Simulation summary

r2SCAN gives the cubic Nb$_{3}$Al$_{2}$C(100) surface (space group P4$_{1}$32, no. 213) (terminated by half a plane of NbC over Al) a mean in-plane tensile surface stress of 1.7 N/m.